Calculated properties

| Crystal | Symmetry | Functional | Result |
|---|---|---|---|
| orthorhombic Zr2Rh3Pt3 | Pmmm | r2SCAN | field gradient Vzz (Zr) 0.65 ×10²¹ V/m²; field gradient's asymmetry (Zr) 0.80; quadrupole coupling size (Zr) 2.79 MHz; highest NQR line (Zr) 0.762 MHz |
| hexagonal CoNi7 | P-6m2 | r2SCAN | field gradient Vzz (Co) -0.46 ×10²¹ V/m²; field gradient's asymmetry (Co) 0.00; quadrupole coupling size (Co) 4.69 MHz; highest NQR line (Co) 1.01 MHz |
| Ca5Mg4Rh4 | I4/m | r2SCAN | field gradient Vzz (Mg) 1.65 ×10²¹ V/m²; field gradient's asymmetry (Mg) 0.35; quadrupole coupling size (Mg) 7.95 MHz; highest NQR line (Mg) 2.33 MHz; field gradient Vzz (Rh) 1.40 ×10²¹ V/m²; field gradient's asymmetry (Rh) 0.10 |
| InMo6Se8 Chevrel phase | - | r2SCAN | field gradient Vzz (In) -7.46 ×10²¹ V/m²; field gradient's asymmetry (In) 0.00; quadrupole coupling size (In) 139 MHz; highest NQR line (In) 23.2 MHz; field gradient Vzz (Mo) -2.38 ×10²¹ V/m²; field gradient's asymmetry (Mo) 0.72 |
| rhombohedral Ba2Au6SiBi | R-3m | r2SCAN | field gradient Vzz (Bi) 70.5 ×10²¹ V/m²; field gradient's asymmetry (Bi) 0.00; quadrupole coupling size (Bi) 720 MHz; highest NQR line (Bi) 120 MHz |
| rhombohedral Zr4MoC5 | R-3m | r2SCAN | field gradient Vzz (Mo) -8.11 ×10²¹ V/m²; field gradient's asymmetry (Mo) 0.00; quadrupole coupling size (Mo) 4.32 MHz; highest NQR line (Mo) 1.29 MHz |
| tetragonal Sr2Ir3PdGa4 | P-4m2 | r2SCAN | field gradient Vzz (Sr) -1.59 ×10²¹ V/m²; field gradient's asymmetry (Sr) 0.48; quadrupole coupling size (Sr) 11.7 MHz; highest NQR line (Sr) 1.91 MHz; field gradient Vzz (Pd) 10.7 ×10²¹ V/m²; field gradient's asymmetry (Pd) 0.00 |
| monoclinic La3In3Ga | C2/m | r2SCAN | field gradient Vzz (Ga) 2.29 ×10²¹ V/m²; field gradient's asymmetry (Ga) 0.11; quadrupole coupling size (Ga) 9.49 MHz; highest NQR line (Ga) 4.75 MHz |
| cubic ScIr3B | Pm-3m | r2SCAN | field gradient Vzz (Sc) 0.00 ×10²¹ V/m²; field gradient Vzz (B) 0.00 ×10²¹ V/m² |
| Ti2Ta4C3Sb3 | C2/c | r2SCAN | field gradient Vzz (Ti) 0.78 ×10²¹ V/m²; field gradient's asymmetry (Ti) 0.22; quadrupole coupling size (Ti) 4.68 MHz; highest NQR line (Ti) 0.998 MHz |
| tetragonal LaFeCoC2 | I-4m2 | r2SCAN | field gradient Vzz (Co) 1.76 ×10²¹ V/m²; field gradient's asymmetry (Co) 0.00; quadrupole coupling size (Co) 17.9 MHz; highest NQR line (Co) 3.84 MHz; field gradient Vzz (C) -0.51 ×10²¹ V/m²; field gradient's asymmetry (C) 0.54 |
| tetragonal HfTi2Pd9 | P4/mmm | r2SCAN | field gradient Vzz (Hf) -0.52 ×10²¹ V/m²; field gradient's asymmetry (Hf) 0.00; quadrupole coupling size (Hf) 42.3 MHz; highest NQR line (Hf) 9.07 MHz; field gradient Vzz (Ti) 0.41 ×10²¹ V/m²; field gradient's asymmetry (Ti) 0.00 |
| orthorhombic Fr2ZrAg2Po4 | C222 | r²SCAN+rVV10 | field gradient Vzz (Po) 31.6 ×10²¹ V/m²; field gradient's asymmetry (Po) 0.89 |
| monoclinic BaLaBr5 | C2/c | r²SCAN+rVV10 | field gradient Vzz (Ba) 4.43 ×10²¹ V/m²; field gradient's asymmetry (Ba) 0.04; quadrupole coupling size (Ba) 25.3 MHz; highest NQR line (Ba) 12.6 MHz; field gradient Vzz (La) 7.05 ×10²¹ V/m²; field gradient's asymmetry (La) 0.48 |
| trigonal LiMgPd2In2 | P-3m1 | r2SCAN | field gradient Vzz (Li) 0.03 ×10²¹ V/m²; field gradient Vzz (Mg) 1.50 ×10²¹ V/m²; field gradient's asymmetry (Mg) 0.00; quadrupole coupling size (Mg) 7.20 MHz; highest NQR line (Mg) 2.16 MHz; field gradient Vzz (In) -3.60 ×10²¹ V/m² |
| orthorhombic La5Bi4S | Immm | r²SCAN+rVV10 | field gradient Vzz (S) -1.52 ×10²¹ V/m²; field gradient's asymmetry (S) 0.55; quadrupole coupling size (S) 2.55 MHz; highest NQR line (S) 1.34 MHz |
| tetragonal BaPdPtGe2 | I-4m2 | r2SCAN | field gradient Vzz (Ba) -7.79 ×10²¹ V/m²; field gradient's asymmetry (Ba) 0.00; quadrupole coupling size (Ba) 44.4 MHz; highest NQR line (Ba) 22.2 MHz; field gradient Vzz (Pd) 4.14 ×10²¹ V/m²; field gradient's asymmetry (Pd) 0.00 |
| orthorhombic CaMgPtIn | Cmc21 | r2SCAN | field gradient Vzz (Ca) 3.17 ×10²¹ V/m²; field gradient's asymmetry (Ca) 0.87; quadrupole coupling size (Ca) 3.13 MHz; highest NQR line (Ca) 0.615 MHz; field gradient Vzz (Mg) 1.00 ×10²¹ V/m²; field gradient's asymmetry (Mg) 0.67 |
| monoclinic Pd6Au3Te | P21/m | r2SCAN | field gradient Vzz (Te) 7.11 ×10²¹ V/m²; field gradient's asymmetry (Te) 0.45 |
| monoclinic Co2Sb3Te | Pm | r2SCAN | field gradient Vzz (Te) 11.6 ×10²¹ V/m²; field gradient's asymmetry (Te) 0.17 |
| trigonal TlAcTeO6 | P-31c | r2SCAN | field gradient Vzz (Tl) 15.7 ×10²¹ V/m²; field gradient's asymmetry (Tl) 0.00; field gradient Vzz (Ac) -11.4 ×10²¹ V/m²; field gradient's asymmetry (Ac) 0.00; field gradient Vzz (Te) 1.33 ×10²¹ V/m²; field gradient's asymmetry (Te) 0.00 |
| triclinic C13H10Ag3As2NO5 | P-1 | r²SCAN+rVV10 | field gradient Vzz (N) -5.39 ×10²¹ V/m²; field gradient's asymmetry (N) 0.08; quadrupole coupling size (N) 2.66 MHz; highest NQR line (N) 2.05 MHz |
| tetragonal PtAsO4 | I41md | r2SCAN | field gradient Vzz (As) 6.95 ×10²¹ V/m²; field gradient's asymmetry (As) 0.72; quadrupole coupling size (As) 52.3 MHz; highest NQR line (As) 28.3 MHz |
| orthorhombic FeCoB | Pnma | r2SCAN | field gradient Vzz (Fe) 1.70 ×10²¹ V/m²; field gradient's asymmetry (Fe) 0.54; field gradient Vzz (Co) 2.22 ×10²¹ V/m²; field gradient's asymmetry (Co) 0.26; quadrupole coupling size (Co) 22.5 MHz; highest NQR line (Co) 4.80 MHz |